DFT results

## MoW2O9 in P-3m1
DFT-r2SCAN results
remark: doubtful
reciprocal of the direction-averaged inverse hole effective mass: 1.665 m0

## ordered Mg0.8Zn0.2S0.6Se0.4 in Cm
DFT-PBE results
reciprocal of the direction-averaged inverse hole effective mass: 0.787 m0

## ordered BaMo0.5W0.5O4 in I-4
DFT-r2SCAN results
remark: doubtful
reciprocal of the direction-averaged inverse hole effective mass: 3.144 m0

## Sn3Se2S4 in P-1
r2SCAN+D3(BJ)-ATM results
reciprocal of the direction-averaged inverse hole effective mass: 0.720 m0

## Ca4AsSbO in I4mm
DFT-PBEsol results
reciprocal of the direction-averaged inverse hole effective mass: 0.293 m0
G_VRH: 37.35 GPa
VRH Young's modulus: 90.96 GPa
stiffness matrix element C11: 116.6 GPa
stiffness matrix element C12: 28.52 GPa

## ordered Zn0.25Cd0.75Se0.5S0.25Te0.25 in Pm
DFT-r2SCAN results
remark: doubtful
reciprocal of the direction-averaged inverse hole effective mass: 0.531 m0

## ordered Ba0.5Sr0.5Hf0.25Zr0.75O3 in P4mm
DFT-PBEsol results
remark: doubtful
reciprocal of the direction-averaged inverse hole effective mass: 1.196 m0

## ordered MoSe1.25S0.75 in Cm
r2SCAN+D3(BJ) results
reciprocal of the direction-averaged inverse hole effective mass: 0.851 m0